Calculated properties

formula & space group & functional & result \\
\hline
rhombohedral CaSnF$_6$ & R-3, no. 148 & r2SCAN meta-GGA & mean on-site interatomic force constant (IFC) for Ca 153 N/m; mean on-site interatomic force constant (IFC) for Sn 589 N/m; mean on-site interatomic force constant (IFC) for F 131 N/m \\
cubic Cs$_2$SnBr$_6$ & - & r²SCAN+rVV10 & mean on-site interatomic force constant (IFC) for Cs 23 N/m; mean on-site interatomic force constant (IFC) for Sn 193 N/m; mean on-site interatomic force constant (IFC) for Br 60 N/m \\